First-principles data

CdZn3SeS2Te in Cm by optB86b-vdW (remark: doubtful: it includes the strain energy of another functional's geometry) → formation energy -0.61 eV per atom
IrNiSi2 in #25 by BLYP → formation energy -0.31 eV per atom
NaCaTeI in #160 by WC → formation energy -1.46 eV per atom
PbCd3Se2Te2 in #8 by OFR2 → formation energy -0.49 eV per atom
CdHfZn in #107 by OFR2 → formation energy -0.10 eV per atom
Ti4RuCu3 in P4mm by MACE-MPA-0 (machine-learned potential) → formation energy -0.17 eV per atom
Rb2NaAgTiSe4 in #21 by DFT (PBEsol) → formation energy -1.04 eV per atom
ZrVCo in Imma by r2SCAN meta-GGA → formation energy -0.17 eV per atom
AgZnSH in #166 by r2SCAN+D3(BJ)-ATM+SOC → formation energy -0.20 eV per atom
BaPdSi3 in #107 by OFR2 → formation energy -0.52 eV per atom
Y2Mn2FeCoGe4 in C222 by MACE-MPA-0 (machine-learned potential) → formation energy -0.53 eV per atom
CsHBrI in Pm by SCAN (remark: doubtful: it includes the strain energy of another functional's geometry) → formation energy -1.13 eV per atom